* an adatom of K on free-standing monolayer 1T-PtS2: HSE06 (remark: not checked against measurements) binding energy of the free neutral atom to the sheet (positive if bound) 2.03 eV
* Pca2₁ HfO₂ with 12.5% Sc on cation sites, compensated by vacancies on 3.12% of O sites, (001) film at +2% biaxial strain, one quasi-random Hf28Sc4O62 cell: r²SCAN (remark: not checked against measurements) mean static k value at fixed strain 25.7, κ along the surface normal of the film (static, fixed strain) 29.5, tr(ε∞)/3 4.62, static relative permittivity εr along the long axis a at constant strain 21.5, εb at fixed strain (static) 26.0, low-frequency dielectric constant along [001], the polar axis, at constant strain 29.5
* h-BN-like AlN with 12.5% Si and 4.17% compensating vacancies on the cation sublattice, constrained to be planar, stress-free, one quasi-random Al40Si6N48 cell: GGA-PBEsol (remark: not checked against measurements) a-axis lattice parameter 3.275 Å, lattice parameter c 4.138 Å
* the gas-phase reaction Al(C2H5)2(MeCp) → AlH(C2H5)(MeCp) + C2H4: ωB97M-V//PBE0-D3(BJ) (remark: this method missed its lab check on main-group barriers) single-step activation enthalpy at 298 K 162.3 kJ mol⁻¹
* monoclinic zirconium dioxide (No. 14), (F(O) + Hᵢ) complex, charge +1, spin 1/2, on the O site with 3 Zr at a mean 2.09 Å, about C1 symmetry, nucleus: Zr with 7 O at 2.05 to 2.25 Å, 3.34 Å from the atom with the most spin: PBEsol on HSE06 geometries (remark: hardly checked against measurements for such a metal; this charge is never the stable one; the orbital term is left out, and may be large; the isotropic part lacks core polarization) ⁹¹Zr anisotropic hyperfine coupling constant b (A∥ = a + 2b) 1.36 MHz
* the reaction Ir(CH2CHCH2)2* + O* → Ir(CH2CHCH2)(CH2CHCH)* + OH* on Ir(211): rev-vdW-DF2 (remark: this method missed its lab check) ΔE‡ from the separately adsorbed reactants 1.46 eV
* silicon (Si), (Au(Si) + Te(Si)) complex, net spin 1 μB at charge 0 and 0 μB at charge -1: HSE06 + one-dimensional multiphonon theory (remark: the carrier changes its orbital on the way; such values missed their lab check badly, and real capture can be far faster) electron capture cross section by direct multiphonon emission at room temperature for the defect in charge state 0 1.4e-15 cm², electron capture cross section by direct multiphonon emission at 150 K for the defect in charge state 0 1.6e-15 cm², electron capture cross section by direct multiphonon emission at 450 K for the defect in charge state 0 1.2e-15 cm², direct multiphonon electron capture coefficient at room temperature for the defect in charge state 0 3e-08 cm³/s, activation energy of the electron capture cross-section near 300 K, charge state 0 -0.01 eV
* In₂O₃ in the amorphous phase, O atom (bonded to 3 In; 2.85 Å from the defect) at an O vacancy holding one H (charge +1; as H on metal; the missing O was bonded to 3 In; nearest metals In at 2.0 Å, In at 2.2 Å, In at 2.5 Å, In at 3.2 Å and In at 3.7 Å): r²SCAN (remark: not checked against measurements; a learned potential made the glass; without the cell's charged background, about 0.2 eV higher per unit of positive charge; with the core hole its sign may differ) initial-state O 1s binding energy relative to the average for oxygen in the defect-free film -0.15 eV, initial-state O 1s core-level shift (CLS) from the same atom's binding energy in the pristine structure 0.10 eV